Relaxed structures from a DFT study of Ga on As's site next to interstitial Li in GaAs (F-43m)

They can include metastable forms and reference structures, such as a clean host or a free molecule. Learned potentials proposed many of the starting structures, and made any amorphous part.

A periodic cell (As127Ga129Li, charge -1), relaxed in DD-r2SCAN (8.6% exact exchange):
257
Lattice="-11.3151 11.3151 11.3151 11.3151 -11.3151 11.3151 11.3151 11.3151 -11.3151" pbc="T T T"
Ga 11.314 8.487 -8.486
Ga 8.486 11.316 -8.489
As 7.083 7.085 -7.074
As 12.728 7.072 -7.071
As 9.905 9.907 -7.073
As 7.071 12.729 -7.072
Ga 11.312 5.657 -5.658
Ga 8.491 8.493 -5.66
Ga 8.489 14.139 -5.656
Ga 5.662 16.964 -5.657
As 7.072 4.25 -4.247
As 4.243 7.072 -4.242
As 9.9 7.074 -4.245
As 7.071 9.901 -4.245
As 7.073 15.553 -4.243
As 4.252 18.374 -4.233
Ga 5.692 2.844 -2.793
Ga 11.314 2.829 -2.829
Ga 16.974 2.833 -2.829
Ga 8.485 5.658 -2.83
Ga 14.14 5.652 -2.836
Ga 5.654 8.486 -2.832
Ga 11.31 8.487 -2.827
Ga 8.484 11.312 -2.828
Ga 5.648 14.139 -2.838
Ga 2.829 16.964 -2.824
As 7.09 1.41 -1.396
As 12.73 1.415 -1.414
As 18.373 1.416 -1.403
As 9.901 4.243 -1.414
As 15.556 4.243 -1.416
As 4.238 4.25 -1.414
As 1.412 7.085 -1.403
As 7.07 7.073 -1.415
As 12.727 7.06 -1.427
As 4.241 9.901 -1.414
As 9.9 9.903 -1.414
As 1.413 12.729 -1.414
As 7.055 12.728 -1.43
As 4.243 15.553 -1.412
As 1.418 18.369 -1.396
Ga 5.662 -0.001 0.009
Ga 11.319 -0.001 0.003
Ga 16.965 0.003 0.006
Ga 2.827 2.828 -0.005
Ga 8.497 2.829 0.011
Ga 14.142 2.831 0.001
Ga 5.656 5.658 0
Ga 11.312 5.662 0
Ga 2.825 8.493 0.006
Ga 8.485 8.488 0
Ga 14.128 8.483 -0.013
Ga -0.003 11.316 0.001
Ga 5.657 11.312 -0.002
Ga 11.308 11.317 0.018
Ga 2.83 14.139 0.003
Ga 8.47 14.134 -0.015
Ga -0.001 16.962 0.011
Ga 5.658 16.969 0.004
Ga 2.829 19.797 0.009
As 1.413 -1.413 1.414
As 7.073 -1.414 1.42
As 12.73 -1.418 1.416
As 18.385 -1.412 1.414
As 4.241 1.416 1.414
As 9.907 1.413 1.422
As 15.552 1.416 1.42
As 1.413 4.243 1.411
As 7.072 4.243 1.415
As 12.728 4.246 1.414
As -1.414 7.072 1.415
As 4.241 7.074 1.414
As 9.901 7.075 1.416
As 15.553 7.072 1.408
As 1.413 9.907 1.42
As 7.072 9.903 1.414
As 4.246 12.729 1.416
As 1.415 15.551 1.422
As -1.415 18.387 1.415
Ga 5.648 -2.82 2.834
Ga 2.825 0.003 2.829
Ga 8.489 -0.002 2.834
Ga 14.141 -0.003 2.831
Ga 0.002 2.826 2.826
Ga 5.657 2.829 2.829
Ga 11.317 2.832 2.832
Ga 16.972 2.829 2.829
Ga -2.818 5.647 2.828
Ga 2.827 5.657 2.826
Ga 8.485 5.662 2.826
Ga 14.142 5.663 2.83
Ga -0.001 8.487 2.829
Ga 5.659 8.487 2.825
Ga 11.309 8.513 2.824
Ga 2.831 11.317 2.831
Ga 8.503 11.317 2.823
Ga -0.004 14.141 2.832
Ga 5.666 14.143 2.83
Ga 2.83 16.97 2.834
As 7.055 -4.227 4.245
As 4.235 -1.407 4.246
As 9.902 -1.418 4.244
As 15.556 -1.418 4.243
As 1.413 1.415 4.244
As 7.071 1.415 4.244
As 12.728 1.414 4.243
As -1.408 4.236 4.245
As 4.236 4.238 4.242
As 9.9 4.246 4.243
As 15.556 4.244 4.242
As -4.225 7.054 4.248
As 1.414 7.072 4.243
As 7.058 7.06 4.242
As 12.722 7.078 4.237
As -1.416 9.902 4.242
As 4.246 9.903 4.243
As 1.415 12.73 4.243
As 7.081 12.731 4.242
As -1.418 15.559 4.243
As 4.246 15.557 4.244
As 9.884 9.891 4.258
Ga 16.975 -5.645 5.643
Ga 8.473 8.483 5.643
Ga 5.657 -5.656 5.661
Ga 2.825 -2.827 5.661
Ga 8.484 -2.829 5.661
Ga 14.139 -2.838 5.654
Ga 0.001 0.002 5.661
Ga 5.655 0.003 5.661
Ga 11.316 -0.003 5.656
Ga 16.97 -0.003 5.655
Ga 2.826 2.827 5.661
Ga 8.486 2.831 5.657
Ga 14.14 2.829 5.655
Ga 0.004 5.655 5.659
Ga 5.65 5.652 5.655
Ga 11.315 5.663 5.656
Ga -2.821 8.482 5.659
Ga 2.832 8.488 5.655
Ga 14.152 8.458 5.666
Ga -5.63 11.306 5.667
Ga 0 11.318 5.655
Ga 5.666 11.319 5.654
Ga -2.834 14.143 5.656
Ga 2.831 14.142 5.656
As 7.072 -7.072 7.07
As 12.744 -7.056 7.082
As 4.24 -4.243 7.072
As 9.9 -4.244 7.07
As 1.413 -1.413 7.076
As 7.071 -1.412 7.072
As 12.728 -1.418 7.07
As -1.413 1.414 7.076
As 4.241 1.415 7.076
As 9.905 1.416 7.066
As 15.55 1.412 7.065
As 1.415 4.242 7.076
As 7.07 4.243 7.07
As 12.728 4.244 7.071
As -1.41 7.07 7.072
As 4.242 7.072 7.07
As 9.893 7.072 7.068
As -4.23 9.891 7.082
As 1.417 9.908 7.065
As 7.071 9.9 7.073
As 12.694 9.869 7.104
As -1.416 12.731 7.071
As 4.246 12.73 7.07
As 9.884 12.715 7.082
As -7.041 12.765 7.104
As 1.413 15.553 7.066
Ga 8.485 -5.657 8.485
Ga 14.128 -5.645 8.49
Ga 5.654 -2.825 8.487
Ga 11.31 -2.83 8.486
Ga 2.824 0.004 8.496
Ga 8.491 0.003 8.479
Ga 14.14 -0.003 8.484
Ga 0.001 2.828 8.496
Ga 5.656 2.833 8.488
Ga 11.314 2.829 8.486
Ga -2.825 5.654 8.487
Ga 2.831 5.66 8.487
Ga 8.485 5.658 8.485
Ga -5.652 8.48 8.492
Ga 0.004 8.496 8.477
Ga 5.658 8.49 8.483
Ga 11.3 8.451 8.522
Ga -8.478 11.306 8.515
Ga -2.821 11.314 8.491
Ga 2.832 11.318 8.484
Ga 8.473 11.33 8.49
As 12.723 -9.894 9.895
As 9.901 -7.073 9.898
As 7.07 -4.242 9.9
As 4.243 -1.415 9.901
As 9.9 -1.412 9.899
As 1.412 1.416 9.911
As 7.083 1.416 9.888
As -1.417 4.246 9.902
As 4.24 4.244 9.902
As 9.9 4.243 9.901
As -4.24 7.068 9.905
As 1.416 7.088 9.885
As 7.071 7.073 9.9
As -7.063 9.891 9.915
As -1.41 9.901 9.903
As 4.242 9.903 9.901
As 9.893 9.905 9.901
Ga 8.485 -8.483 11.311
Ga 5.656 -5.657 11.315
Ga 11.312 -5.657 11.311
Ga 8.485 -2.827 11.315
Ga 5.66 0.015 11.303
Ga 2.826 2.835 11.333
Ga 8.482 2.832 11.315
Ga 0.009 5.673 11.3
Ga 5.655 5.658 11.315
Ga -2.825 8.486 11.319
Ga 2.831 8.486 11.313
Ga 8.485 8.488 11.315
As 9.9 -9.9 12.727
As 7.072 -7.072 12.73
As 1.429 -1.424 12.714
As 7.072 -1.41 12.723
As -1.437 1.436 12.708
As 4.253 1.4 12.714
As 9.897 1.415 12.729
As -4.243 4.246 12.727
As 7.068 4.242 12.731
As 1.392 4.265 12.708
As -7.072 7.07 12.735
As -1.417 7.071 12.727
As 4.24 7.071 12.729
Ga 5.692 -2.864 14.129
Ga 8.481 0.002 14.145
Ga -0.001 2.829 14.144
Ga 5.63 2.834 14.139
Ga 2.826 5.64 14.138
Ga 8.482 5.658 14.141
Ga 0.001 8.477 14.145
Ga 5.656 8.485 14.14
Ga 2.766 0.063 14.154
Ga -2.845 5.673 14.154
As 4.274 -1.446 15.523
Ga 1.354 1.475 15.498
As -1.437 4.265 15.537
As 7.066 1.421 15.552
As 4.253 4.259 15.573
As 1.413 7.062 15.557
Ga 0.009 0.062 16.91
Li 2.755 0.073 16.9
Ga 2.766 2.819 16.91
Ga -2.812 2.835 16.971
Ga -0.007 5.64 16.971
Ga -0.006 2.834 19.775
Ga 0 0.002 22.625

A periodic cell (As127Ga129Li, charge +1), relaxed in r2SCAN:
257
Lattice="-11.3357 11.3357 11.3357 11.3357 -11.3357 11.3357 11.3357 11.3357 -11.3357" pbc="T T T"
Ga 11.338 8.5 -8.497
Ga 8.51 11.33 -8.512
As 7.081 7.086 -7.081
As 12.751 7.087 -7.076
As 9.92 9.919 -7.084
As 7.098 12.754 -7.098
Ga 5.667 5.667 -5.664
Ga 11.334 5.67 -5.662
Ga 8.507 8.5 -5.668
As 7.076 4.253 -4.24
As 12.751 4.251 -4.249
As 4.253 7.085 -4.247
As 9.917 7.087 -4.246
As 15.585 7.083 -4.25
As 7.091 9.918 -4.246
Ga 5.659 14.262 -2.906
Ga 5.666 2.833 -2.827
Ga 11.335 2.835 -2.834
Ga 2.839 5.668 -2.828
Ga 8.499 5.67 -2.831
Ga 14.168 5.669 -2.836
Ga 5.669 8.502 -2.834
Ga 11.33 8.51 -2.835
Ga 8.494 11.362 -2.837
Li 2.892 14.18 -2.775
As 1.42 1.415 -1.416
As 7.084 1.414 -1.416
As 12.759 1.423 -1.42
As 4.254 4.251 -1.413
As 9.917 4.252 -1.418
As 15.588 4.25 -1.42
As 1.42 7.085 -1.414
As 7.085 7.089 -1.414
As 12.749 7.089 -1.418
As 4.257 9.919 -1.41
As 9.911 9.932 -1.417
As 7.06 12.797 -1.437
As 1.434 18.396 -1.376
Ga 4.374 15.583 -1.292
Ga 0.01 -0.003 0.002
Ga 5.677 -0.001 0.01
Ga 11.348 0.01 -0.003
Ga 2.84 2.833 -0.001
Ga 8.5 2.835 -0.004
Ga 14.173 2.836 -0.007
Ga 0.003 5.667 0
Ga 5.668 5.673 0.001
Ga 11.331 5.673 -0.007
Ga 17.003 5.663 -0.003
Ga 2.833 8.502 0.002
Ga 8.493 8.518 -0.004
Ga 5.655 11.378 -0.012
Ga 2.761 14.261 -0.008
Ga -0.019 16.99 0.032
As 1.42 -1.422 1.42
As 7.092 -1.416 1.425
As -1.41 1.415 1.412
As 4.251 1.415 1.417
As 9.915 1.416 1.41
As 15.589 1.417 1.41
As 7.081 4.249 1.414
As 1.427 4.253 1.409
As 12.75 4.253 1.408
As -1.414 7.086 1.414
As 4.253 7.089 1.418
As 9.914 7.092 1.413
As 1.421 9.918 1.424
As 7.074 9.941 1.407
As -1.431 12.754 1.431
As 4.23 12.797 1.393
As -1.428 18.426 1.426
As 1.368 15.587 1.477
Ga 11.344 -2.833 2.837
Ga 2.838 -0.002 2.838
Ga 8.502 0.003 2.835
Ga 14.174 -0.008 2.816
Ga 0.017 2.832 2.82
Ga 5.663 2.835 2.833
Ga 11.332 2.834 2.814
Ga 17.012 2.828 2.819
Ga -2.826 5.665 2.828
Ga 2.836 5.67 2.832
Ga 8.489 5.678 2.822
Ga 14.173 5.662 2.818
Ga -0.001 8.5 2.84
Ga 5.663 8.518 2.826
Ga 11.329 8.51 2.826
Ga -2.845 11.33 2.843
Ga 8.496 11.347 2.829
Ga 2.83 11.361 2.827
Ga 5.668 14.191 2.821
Ga -2.841 17.001 2.843
Ga 2.838 17.015 2.84
Ga 5.674 -2.811 2.867
Ga -0.034 14.167 2.876
As 9.916 -1.421 4.249
As 15.581 -1.437 4.228
As 1.42 1.417 4.249
As 7.077 1.416 4.248
As 12.736 1.4 4.224
As 9.901 4.239 4.234
As -1.391 4.254 4.227
As 4.249 4.252 4.25
As 15.598 4.252 4.237
As -4.242 7.09 4.24
As 1.422 7.087 4.25
As 7.08 7.092 4.247
As 12.762 7.083 4.245
As 4.25 9.932 4.244
As 7.081 12.76 4.246
As 12.756 -4.255 4.253
As 7.093 -4.246 4.264
As 4.25 -1.402 4.272
As -1.417 9.919 4.253
As 9.917 9.921 4.25
As -4.256 12.75 4.259
As 1.412 12.755 4.261
As -1.441 15.59 4.278
As 4.251 15.591 4.254
Ga 17.038 -0.052 5.609
Ga -2.792 2.831 5.634
Ga 14.181 2.798 5.598
Ga -5.637 5.654 5.65
Ga 11.279 5.709 5.612
Ga 5.671 -5.666 5.669
Ga 11.347 -5.668 5.68
Ga 2.834 -2.831 5.673
Ga 8.504 -2.833 5.677
Ga 14.173 -2.844 5.665
Ga 0.006 -0.002 5.666
Ga 5.664 0.01 5.681
Ga 11.329 -0.008 5.662
Ga 2.833 2.835 5.668
Ga 8.481 2.834 5.665
Ga 0.005 5.67 5.667
Ga 5.66 5.673 5.664
Ga -2.829 8.5 5.671
Ga 2.832 8.51 5.663
Ga 8.493 8.51 5.662
Ga 14.166 8.498 5.673
Ga -5.667 11.333 5.678
Ga -0.002 11.334 5.675
Ga 5.667 11.343 5.663
Ga -2.848 14.168 5.686
Ga 2.835 14.175 5.67
As 15.619 1.368 7.032
As 12.703 4.224 7.036
As -4.192 4.252 7.037
As 7.087 -7.087 7.086
As 12.761 -7.087 7.094
As 9.92 -4.255 7.089
As 1.417 -1.415 7.089
As 7.077 -1.42 7.087
As 12.741 -1.431 7.074
As -1.408 1.419 7.081
As 4.247 1.423 7.092
As 9.891 1.4 7.069
As 1.418 4.251 7.084
As 7.075 4.253 7.083
As -7.045 7.061 7.102
As -1.409 7.087 7.084
As 4.249 7.089 7.082
As 9.912 7.083 7.095
As -4.248 9.914 7.089
As 1.42 9.921 7.086
As 7.083 9.92 7.085
As -7.084 12.751 7.089
As -1.42 12.752 7.089
As 4.252 12.754 7.085
Ga 14.081 5.715 8.413
Ga 11.34 -8.502 8.505
Ga 8.503 -5.672 8.503
Ga 5.663 -2.837 8.503
Ga 11.332 -2.844 8.506
Ga 2.832 0.002 8.505
Ga 8.483 -0.008 8.507
Ga 14.162 -0.046 8.495
Ga 0.001 2.839 8.504
Ga 5.66 2.836 8.506
Ga 11.265 2.798 8.514
Ga -2.828 5.68 8.506
Ga 2.831 5.669 8.501
Ga 8.485 5.661 8.506
Ga -5.639 8.501 8.536
Ga 0.005 8.504 8.502
Ga 5.663 8.502 8.5
Ga 11.34 8.497 8.499
Ga -8.492 11.337 8.512
Ga -2.83 11.334 8.507
Ga 2.836 11.338 8.501
Ga 8.507 11.331 8.498
Ga 5.672 14.167 8.499
As 9.922 -7.086 9.919
As 7.078 -4.258 9.916
As 4.249 -1.417 9.919
As 9.895 -1.438 9.914
As 1.417 1.419 9.921
As 7.077 1.417 9.921
As -1.414 4.255 9.92
As 4.247 4.25 9.921
As 9.904 4.252 9.931
As -4.208 7.109 9.948
As 1.417 7.083 9.918
As 7.079 7.085 9.919
As -7.078 9.917 9.927
As -1.397 9.934 9.919
As 4.251 9.919 9.917
As 9.927 9.908 9.926
As 7.091 12.748 9.919
As 12.699 1.368 9.952
Ga 8.508 -8.505 11.332
Ga 2.832 -2.833 11.332
Ga 8.487 -2.849 11.339
Ga -0.005 0.008 11.335
Ga 5.662 -0.003 11.338
Ga 2.83 2.831 11.341
Ga 8.486 2.828 11.346
Ga -2.848 2.856 11.336
Ga 0.001 5.67 11.34
Ga 5.664 5.663 11.336
Ga -2.802 8.525 11.343
Ga 2.835 8.499 11.331
Ga 8.496 8.498 11.337
Ga 5.669 11.333 11.331
Ga 11.276 -0.052 11.371
Ga -5.649 5.705 11.356
Ga -8.468 8.501 11.365
As 7.09 -7.085 12.747
As 4.251 -4.251 12.748
As -1.423 1.425 12.749
As 4.248 7.078 12.747
As 1.418 9.916 12.746
As 7.084 9.918 12.749
As 1.417 -1.415 12.752
As 7.081 -1.418 12.752
As 4.25 1.412 12.76
As 1.418 4.249 12.756
As -4.221 4.281 12.784
As 7.079 4.251 12.759
As -7.056 7.109 12.797
As -1.405 7.09 12.762
Ga 5.668 -2.838 14.165
Ga 2.829 -0.005 14.176
Ga -0.002 2.835 14.171
Ga 5.664 2.831 14.177
Ga -2.809 5.678 14.196
Ga 2.835 5.664 14.171
Ga 5.67 8.487 14.156
As 4.258 -1.427 15.595
As 1.419 1.414 15.591
As -1.4 4.25 15.605
As 4.25 4.25 15.591
Ga -0.001 -0.001 17.003
Ga -2.833 2.835 17.002
Ga 2.836 2.834 17.008
As 1.427 -1.425 18.431
As -1.413 1.414 18.423

A periodic cell (As127Ga129Li, net moment 1 μB), relaxed in r2SCAN:
257
Lattice="-11.3357 11.3357 11.3357 11.3357 -11.3357 11.3357 11.3357 11.3357 -11.3357" pbc="T T T"
Ga 11.334 8.502 -8.504
Ga 8.499 11.331 -8.499
As 12.752 7.085 -7.086
As 9.919 9.917 -7.084
As 7.082 12.748 -7.083
Ga 11.332 5.669 -5.67
Ga 16.998 5.67 -5.672
Ga 8.497 8.497 -5.67
Ga 14.166 8.503 -5.669
Ga 8.499 14.166 -5.665
Ga 5.665 17.003 -5.663
As 12.75 4.251 -4.252
As 9.916 7.083 -4.252
As 15.582 7.084 -4.252
As 7.085 9.916 -4.251
As 12.751 9.918 -4.251
As 4.251 12.749 -4.253
As 4.242 7.063 -4.23
Ga 11.333 2.834 -2.834
Ga 16.998 2.838 -2.837
Ga 2.824 5.589 -2.816
Ga 8.498 5.663 -2.837
Ga 14.165 5.665 -2.837
Ga 5.668 8.488 -2.84
Ga 11.333 8.499 -2.837
Ga 2.834 11.334 -2.834
Ga 8.501 11.333 -2.835
Ga 5.666 14.167 -2.836
As 1.434 1.422 -1.422
As 7.088 1.415 -1.417
As 12.752 1.416 -1.417
As 9.917 4.25 -1.417
As 15.582 4.248 -1.417
As 4.291 4.256 -1.384
As 1.451 7.128 -1.371
As 7.089 7.084 -1.415
As 12.749 7.077 -1.424
As 4.258 9.92 -1.421
As 9.918 9.917 -1.42
As 1.418 12.753 -1.419
As 7.085 12.752 -1.42
As 4.244 15.585 -1.425
Ga 5.67 0 -0.002
Ga 11.336 -0.002 0
Ga 2.854 2.838 -0.002
Ga 8.503 2.831 0.001
Ga 14.166 2.83 0.003
Ga 19.795 2.806 0.042
Ga 5.696 5.663 0.02
Ga 11.333 5.665 -0.001
Ga 16.989 5.668 0.004
Ga 2.86 8.548 0.049
Ga 8.504 8.501 -0.001
Ga 14.165 8.492 -0.011
Ga 0.001 11.346 0.004
Ga 5.671 11.337 0
Ga 11.334 11.333 -0.003
Ga 2.833 14.17 -0.001
Ga 8.501 14.166 -0.002
Ga 0.002 17.006 -0.003
Ga 5.657 17.003 -0.012
Ga 0.003 5.692 0.05
As 1.42 -1.417 1.417
As 7.085 -1.418 1.416
As 18.42 -1.419 1.417
As -1.409 1.415 1.419
As 4.255 1.414 1.422
As 9.922 1.416 1.417
As 15.584 1.412 1.42
As 1.426 4.247 1.422
As 7.104 4.248 1.435
As 12.751 4.25 1.418
As 18.405 4.258 1.432
As -1.43 7.098 1.438
As 4.261 7.082 1.424
As 9.92 7.083 1.418
As 15.58 7.085 1.419
As 1.411 9.939 1.439
As 7.086 9.918 1.416
As 12.751 9.902 1.399
As -1.416 12.757 1.418
As 4.249 12.752 1.416
As 1.416 15.587 1.415
As 7.066 15.584 1.397
As -1.416 18.422 1.415
As 4.248 18.42 1.413
Ga 2.835 0.001 2.835
Ga 8.501 0.001 2.831
Ga 14.169 -0.011 2.838
Ga 0.002 2.838 2.839
Ga 5.672 2.834 2.836
Ga 11.337 2.832 2.835
Ga 16.993 2.828 2.844
Ga -2.838 5.668 2.849
Ga 2.838 5.67 2.84
Ga 8.514 5.667 2.844
Ga 14.165 5.668 2.836
Ga 0.002 8.508 2.848
Ga 5.672 8.504 2.84
Ga 11.336 8.502 2.831
Ga -2.83 11.337 2.835
Ga 2.835 11.349 2.848
Ga 8.503 11.336 2.831
Ga -0.001 14.174 2.835
Ga 5.666 14.169 2.829
Ga 2.833 17.005 2.831
As 9.923 -1.416 4.244
As 9.92 9.92 4.249
As -4.246 12.749 4.246
As 7.079 12.75 4.247
As 4.249 15.586 4.248
As 4.248 -1.416 4.251
As 15.579 -1.432 4.258
As 1.417 1.417 4.252
As 7.086 1.416 4.253
As 12.754 1.413 4.25
As -1.418 4.248 4.255
As 9.927 4.249 4.258
As 4.253 4.251 4.253
As 15.582 4.252 4.255
As -4.254 7.085 4.257
As 1.418 7.084 4.255
As 7.089 7.085 4.254
As 12.752 7.087 4.252
As -1.417 9.921 4.257
As 4.25 9.919 4.254
As 1.414 12.76 4.258
As -1.419 15.588 4.25
Ga 8.452 -2.787 5.641
Ga 14.164 -2.871 5.673
Ga -0.001 0 5.668
Ga 5.654 0.014 5.666
Ga 11.336 -0.002 5.668
Ga 16.999 -0.011 5.668
Ga 2.831 2.838 5.668
Ga 8.503 2.835 5.668
Ga 14.168 2.83 5.669
Ga 0.003 5.665 5.672
Ga 5.67 5.669 5.669
Ga 11.339 5.67 5.67
Ga -2.823 8.492 5.672
Ga 2.835 8.503 5.671
Ga 8.506 8.504 5.666
Ga -5.643 11.315 5.669
Ga -0.001 11.338 5.673
Ga 5.667 11.337 5.667
Ga -2.838 14.169 5.667
Ga 2.833 14.173 5.67
As 9.873 -4.208 7.051
As 7.063 -1.397 7.09
As 12.759 -1.419 7.078
As -1.417 1.416 7.085
As 4.243 1.424 7.087
As 9.921 1.417 7.083
As -4.252 4.25 7.086
As 1.418 4.251 7.087
As 7.086 4.252 7.085
As 12.754 4.251 7.083
As -7.086 7.087 7.085
As -1.41 7.077 7.088
As 4.252 7.085 7.085
As 9.921 7.087 7.085
As -4.233 9.902 7.086
As 1.417 9.918 7.087
As 7.085 9.919 7.081
As -7.051 12.728 7.06
As -1.419 12.754 7.086
As 4.249 12.752 7.085
As -4.255 15.583 7.084
As 7.08 15.582 7.076
Li 11.398 -5.694 8.439
Ga 8.451 -5.644 8.499
Ga 5.653 -2.828 8.5
Ga 11.327 -2.794 8.51
Ga 2.828 0.003 8.502
Ga 8.497 0.01 8.5
Ga -0.001 2.834 8.504
Ga 5.666 2.839 8.502
Ga 11.339 2.834 8.498
Ga -2.834 5.665 8.504
Ga 2.835 5.669 8.505
Ga 8.504 5.67 8.5
Ga 14.167 5.67 8.498
Ga -5.665 8.502 8.501
Ga 0.003 8.499 8.505
Ga 5.669 8.502 8.503
Ga 11.342 8.506 8.495
Ga -8.482 11.343 8.484
Ga -2.832 11.333 8.503
Ga 2.833 11.335 8.503
Ga 8.506 11.335 8.495
Ga -5.673 14.16 8.499
As 7.064 -4.237 9.932
As 4.244 -1.415 9.918
As 9.907 -1.403 9.93
As 1.416 1.418 9.92
As 7.084 1.422 9.918
As -1.417 4.25 9.92
As 4.251 4.252 9.921
As 9.925 4.253 9.912
As -4.252 7.083 9.917
As 1.418 7.083 9.921
As 7.086 7.087 9.918
As 12.753 7.087 9.916
As -7.083 9.92 9.917
As -1.414 9.917 9.919
As 4.25 9.917 9.919
As 9.924 9.923 9.913
As 7.082 12.75 9.911
As 9.882 -7.086 9.955
Ga 8.495 -2.827 11.342
Ga 5.667 0.002 11.332
Ga 2.835 2.834 11.34
Ga 8.51 2.837 11.327
Ga 0.003 5.663 11.34
Ga 5.668 5.669 11.338
Ga -8.5 8.504 11.331
Ga -2.833 8.501 11.333
Ga 2.836 8.497 11.34
Ga 8.503 8.504 11.334
Ga -11.329 11.335 11.331
Ga 5.665 11.331 11.338
As -1.417 1.415 12.749
As 4.256 1.413 12.747
As 7.099 4.252 12.738
As -1.42 7.084 12.748
As 7.081 -1.413 12.756
As 1.417 4.248 12.756
As 4.248 7.079 12.758
As 1.417 9.916 12.752
Ga 2.833 -0.021 14.145
Ga -2.854 5.663 14.141
Ga 5.666 -2.836 14.171
Ga 0.003 2.824 14.174
Ga 5.685 2.834 14.152
Ga 2.835 5.655 14.187
Ga 8.499 5.669 14.169
Ga -5.674 8.504 14.165
Ga 0.006 8.488 14.17
Ga 5.665 8.495 14.172
As -1.45 4.256 15.547
As 4.256 -1.418 15.581
As 1.441 1.392 15.553
As 4.271 4.223 15.566
As -4.259 7.082 15.576
As 1.396 7.063 15.596
As 7.079 7.079 15.59
Ga 2.837 -2.829 17
Ga 0.018 0.007 16.984
Ga -2.832 2.838 16.983
Ga 2.839 2.808 16.998
Ga -0.018 5.589 17.014
Ga 5.65 5.655 17.002
Ga 1.504 4.221 18.333
As 1.421 -1.411 18.416
As -1.412 1.422 18.404
Ga -0.007 2.824 19.844
